Simulation summary

LiAg₂Ge (Fm3̄m, no. 225) (monocrystalline with (110) top facet, current flow in the plane of that facet and normal to [11̄0], zero surface specularity) was studied in r²SCAN + a Boltzmann size-effect model (remark: not checked against measurements; its bulk resistivity comes from a calculation that missed its lab check; the phonons aren't converged), where its resistivity of a 5 nm wide square wire at 295 K equals 37.4 μΩ cm, its resistivity of a 10 nm wide square wire at 295 K equals 25.1 μΩ cm and its resistivity of a 20 nm wide square wire at 295 K equals 19.0 μΩ cm.

Within PBEsol + a Boltzmann size-effect model, LiPdIn2 (Fm-3m) (averaged over orientations, single crystal with fully diffuse surfaces) (remark: not checked against measurements; its bulk resistivity comes from a calculation that missed its lab check) is found to have a resistivity of a 5 nm wide square wire at 295 K of 34.5 μΩ cm, a resistivity of a 10 nm wide square wire at 295 K of 22.1 μΩ cm, a resistivity of a 20 nm wide square wire at 295 K of 15.8 μΩ cm and a resistivity of a 50 nm wide square wire at 295 K of 12.0 μΩ cm.

hexagonal ReB₂ (no grain boundaries, completely diffuse surface scattering, orientation average) was studied in RPBE + a Boltzmann size-effect model (remark: not checked against measurements; its bulk resistivity comes from a calculation that missed its lab check), where its resistivity of a 5 nm wide square wire at 295 K equals 38.9 μΩ cm, its resistivity of a 10 nm wide square wire at 295 K equals 24.2 μΩ cm, its resistivity of a 20 nm wide square wire at 295 K equals 16.8 μΩ cm and its resistivity of a 50 nm wide square wire at 295 K equals 12.4 μΩ cm.

C15 ZrMo2 (Fd-3m) ((111) top surface, current along [10-1], single crystal with fully diffuse surfaces) was studied in r²SCAN + a Boltzmann size-effect model (remark: not checked against measurements; its bulk resistivity comes from a calculation that missed its lab check), where its resistivity of a 5 nm wide square wire at 295 K equals 33.2 μΩ cm, its resistivity of a 10 nm wide square wire at 295 K equals 23.3 μΩ cm and its resistivity of a 20 nm wide square wire at 295 K equals 18.0 μΩ cm.

Within r²SCAN + a Boltzmann size-effect model, CaNi₂Ge₂ (I4/mmm, no. 139) (monocrystalline with (110) top facet, current flow in the plane of that facet and normal to [11̄0], zero surface specularity) (remark: not checked against measurements; its bulk resistivity comes from a calculation that missed its lab check) is found to have a resistivity of a 5 nm wide square wire at 295 K of 30.8 μΩ cm, a resistivity of a 10 nm wide square wire at 295 K of 23.8 μΩ cm and a resistivity of a 20 nm wide square wire at 295 K of 20.0 μΩ cm.

RuSb (Pnma, no. 62) (no grain boundaries, completely diffuse surface scattering, orientation average) was studied in r²SCAN + SOC + a Boltzmann size-effect model (remark: not checked against measurements; its bulk resistivity comes from a calculation that missed its lab check), where its resistivity of a 5 nm wide square wire at 295 K equals 99.6 μΩ cm, its resistivity of a 10 nm wide square wire at 295 K equals 85.2 μΩ cm, its resistivity of a 20 nm wide square wire at 295 K equals 78.4 μΩ cm and its resistivity of a 50 nm wide square wire at 295 K equals 74.5 μΩ cm.

Within r²SCAN + a Boltzmann size-effect model, fluorite-type PtGa₂ (monocrystalline with (110) top facet, current flow in the plane of that facet and normal to [11̄0], zero surface specularity) (remark: not checked against measurements; its bulk resistivity comes from a calculation that missed its lab check) is found to have a resistivity of a 5 nm wide square wire at 295 K of 27.6 μΩ cm, a resistivity of a 10 nm wide square wire at 295 K of 19.2 μΩ cm and a resistivity of a 20 nm wide square wire at 295 K of 14.7 μΩ cm.

delta-Pd₂Al₃ (P3̄m1, no. 164) ((101̄1) single crystal, transport along [1̄21̄0], fully diffuse surface scattering (p = 0)) was studied in r²SCAN + a Boltzmann size-effect model (remark: not checked against measurements; its bulk resistivity comes from a calculation that missed its lab check), where its resistivity of a 5 nm wide square wire at 295 K equals 29.9 μΩ cm, its resistivity of a 10 nm wide square wire at 295 K equals 17.9 μΩ cm and its resistivity of a 20 nm wide square wire at 295 K equals 11.6 μΩ cm.

Within r²SCAN + a Boltzmann size-effect model, CaPd₅ (P6/mmm, no. 191) (monocrystalline with (101̄1) top facet, current flow in the plane of that facet and normal to [1̄21̄0], zero surface specularity) (remark: not checked against measurements; its bulk resistivity comes from a calculation that missed its lab check) is found to have a resistivity of a 5 nm wide square wire at 295 K of 41.7 μΩ cm, a resistivity of a 10 nm wide square wire at 295 K of 30.2 μΩ cm and a resistivity of a 20 nm wide square wire at 295 K of 24.5 μΩ cm.

Mg2Cu (Fddd) (averaged over orientations, single crystal with fully diffuse surfaces, with a the shortest axis and c the longest) was studied in PBEsol + a Boltzmann size-effect model (remark: not checked against measurements; its bulk resistivity comes from a calculation that missed its lab check), where its resistivity of a 5 nm wide square wire at 295 K equals 32.3 μΩ cm, its resistivity of a 10 nm wide square wire at 295 K equals 19.2 μΩ cm, its resistivity of a 20 nm wide square wire at 295 K equals 12.5 μΩ cm and its resistivity of a 50 nm wide square wire at 295 K equals 8.38 μΩ cm.

SrPd₅ (P6/mmm, no. 191) (monocrystalline with (101̄0) top facet, current flow in the plane of that facet and normal to [0001], zero surface specularity) was studied in r²SCAN + a Boltzmann size-effect model (remark: not checked against measurements; its bulk resistivity comes from a calculation that missed its lab check), where its resistivity of a 5 nm wide square wire at 295 K equals 45.3 μΩ cm, its resistivity of a 10 nm wide square wire at 295 K equals 33.6 μΩ cm and its resistivity of a 20 nm wide square wire at 295 K equals 27.6 μΩ cm.

Within PBEsol + a Boltzmann size-effect model, B33 ZrAl (no grain boundaries, completely diffuse surface scattering, orientation average) (remark: not checked against measurements; its bulk resistivity comes from a calculation that missed its lab check) is found to have a resistivity of a 5 nm wide square wire at 295 K of 79.0 μΩ cm, a resistivity of a 10 nm wide square wire at 295 K of 60.3 μΩ cm, a resistivity of a 20 nm wide square wire at 295 K of 51.2 μΩ cm and a resistivity of a 50 nm wide square wire at 295 K of 46.2 μΩ cm.

Within r²SCAN + a Boltzmann size-effect model, ThCr2Si2-type ScCo₂Si₂ (no grain boundaries, completely diffuse surface scattering, orientation average) (remark: not checked against measurements; its bulk resistivity comes from a calculation that missed its lab check) is found to have a resistivity of a 5 nm wide square wire at 295 K of 46.7 μΩ cm, a resistivity of a 10 nm wide square wire at 295 K of 31.0 μΩ cm, a resistivity of a 20 nm wide square wire at 295 K of 22.9 μΩ cm and a resistivity of a 50 nm wide square wire at 295 K of 18.2 μΩ cm.

Li₂MgIn (Fm3̄m, no. 225) ((111) single crystal, transport along [101̄], fully diffuse surface scattering (p = 0)) was studied in r²SCAN + a Boltzmann size-effect model (remark: not checked against measurements; its bulk resistivity comes from a calculation that missed its lab check), where its resistivity of a 5 nm wide square wire at 295 K equals 33.6 μΩ cm, its resistivity of a 10 nm wide square wire at 295 K equals 21.0 μΩ cm and its resistivity of a 20 nm wide square wire at 295 K equals 14.7 μΩ cm.

B2 RhAl (Pm-3m) (averaged over orientations, single crystal with fully diffuse surfaces) was studied in PBEsol + a Boltzmann size-effect model (remark: not checked against measurements; its bulk resistivity comes from a calculation that missed its lab check), where its resistivity of a 5 nm wide square wire at 295 K equals 38.5 μΩ cm, its resistivity of a 10 nm wide square wire at 295 K equals 22.2 μΩ cm, its resistivity of a 20 nm wide square wire at 295 K equals 13.7 μΩ cm and its resistivity of a 50 nm wide square wire at 295 K equals 8.19 μΩ cm.

B20 RhSi (P2₁3, no. 198) ((001) single crystal, transport along [100], fully diffuse surface scattering (p = 0)) was studied in r²SCAN + a Boltzmann size-effect model (remark: not checked against measurements; its bulk resistivity comes from a calculation that missed its lab check; leaves out conduction by topological surface states), where its resistivity of a 5 nm wide square wire at 295 K equals 217 μΩ cm, its resistivity of a 10 nm wide square wire at 295 K equals 148 μΩ cm and its resistivity of a 20 nm wide square wire at 295 K equals 108 μΩ cm.

Within r²SCAN + SOC + a Boltzmann size-effect model, LiIrIn₂ (Fm3̄m, no. 225) (no grain boundaries, completely diffuse surface scattering, orientation average) (remark: not checked against measurements; its bulk resistivity comes from a calculation that missed its lab check) is found to have a resistivity of a 5 nm wide square wire at 295 K of 30.4 μΩ cm, a resistivity of a 10 nm wide square wire at 295 K of 20.3 μΩ cm, a resistivity of a 20 nm wide square wire at 295 K of 15.2 μΩ cm and a resistivity of a 50 nm wide square wire at 295 K of 12.3 μΩ cm.

Within r²SCAN + a Boltzmann size-effect model, CsCl-type RhBe ((111) single crystal, transport along [101̄], fully diffuse surface scattering (p = 0)) (remark: not checked against measurements; its bulk resistivity comes from a calculation that missed its lab check) is found to have a resistivity of a 5 nm wide square wire at 295 K of 17.3 μΩ cm, a resistivity of a 10 nm wide square wire at 295 K of 11.5 μΩ cm and a resistivity of a 20 nm wide square wire at 295 K of 8.60 μΩ cm.

CsCl-type ScCu (no grain boundaries, completely diffuse surface scattering, orientation average) was studied in PBEsol + a Boltzmann size-effect model (remark: not checked against measurements; its bulk resistivity comes from a calculation that missed its lab check), where its resistivity of a 5 nm wide square wire at 295 K equals 40.2 μΩ cm, its resistivity of a 10 nm wide square wire at 295 K equals 30.2 μΩ cm, its resistivity of a 20 nm wide square wire at 295 K equals 25.4 μΩ cm and its resistivity of a 50 nm wide square wire at 295 K equals 22.8 μΩ cm.

YNi₄Si (Cmmm, no. 65) ((010) top surface, current along [001], single crystal, fully diffuse surfaces, setting with a < b) was studied in r²SCAN + a Boltzmann size-effect model (remark: not checked against measurements; its bulk resistivity comes from a calculation that missed its lab check), where its resistivity of a 5 nm wide square wire at 295 K equals 34.5 μΩ cm, its resistivity of a 10 nm wide square wire at 295 K equals 24.6 μΩ cm and its resistivity of a 20 nm wide square wire at 295 K equals 19.6 μΩ cm.

Within r²SCAN + a Boltzmann size-effect model, Os₂Al₃ (I4/mmm, no. 139) ((001) single crystal, transport along [100], fully diffuse surface scattering (p = 0)) (remark: not checked against measurements; its bulk resistivity comes from a calculation that missed its lab check) is found to have a resistivity of a 5 nm wide square wire at 295 K of 22.1 μΩ cm, a resistivity of a 10 nm wide square wire at 295 K of 16.2 μΩ cm and a resistivity of a 20 nm wide square wire at 295 K of 13.0 μΩ cm.

Within r²SCAN + a Boltzmann size-effect model, YPd2Si2 (I4/mmm) ((100) top surface, current along [010], single crystal with fully diffuse surfaces) (remark: not checked against measurements; its bulk resistivity comes from a calculation that missed its lab check) is found to have a resistivity of a 5 nm wide square wire at 295 K of 55.6 μΩ cm, a resistivity of a 10 nm wide square wire at 295 K of 37.7 μΩ cm and a resistivity of a 20 nm wide square wire at 295 K of 28.8 μΩ cm.

β-brass (CuZn) (Pm-3m) ((001) top surface, current along [100], single crystal with fully diffuse surfaces) was studied in r²SCAN + a Boltzmann size-effect model (remark: not checked against measurements; its bulk resistivity comes from a calculation that missed its lab check), where its resistivity of a 5 nm wide square wire at 295 K equals 15.7 μΩ cm, its resistivity of a 10 nm wide square wire at 295 K equals 9.96 μΩ cm and its resistivity of a 20 nm wide square wire at 295 K equals 7.00 μΩ cm.

Cu₂Sb (P4/nmm, no. 129) (monocrystalline with (101) top facet, current flow in the plane of that facet and normal to [010], zero surface specularity) was studied in r²SCAN + a Boltzmann size-effect model (remark: not checked against measurements; its bulk resistivity comes from a calculation that missed its lab check), where its resistivity of a 5 nm wide square wire at 295 K equals 35.6 μΩ cm, its resistivity of a 10 nm wide square wire at 295 K equals 23.2 μΩ cm and its resistivity of a 20 nm wide square wire at 295 K equals 16.8 μΩ cm.